Crystal	Case	Functional	Remark	Overall ESR hyperfine broadening from In, Ga and H nuclei (standard deviation σ) [mT]	Standard deviation of the full EPR spectrum due to In, Ga and H hyperfine splittings excluding the largest-contributing nucleus [mT]	Participation ratio (PR) of the spin density as a fraction of a roughly 170-atom cell
glassy InGaZnO₄	O vacancy (charge +1; the missing O was bonded to 2 In and 1 Ga; nearest metals Ga at 1.9 Å, In at 2.1 Å, In at 3.0 Å, Ga at 3.7 Å and Ga at 3.7 Å)	LAK on r2SCAN geometries	not checked against measurements; a learned potential made the glass; it may ionize in a larger cell; this form is never the stable one in HSE06	104.0	63.8	0.043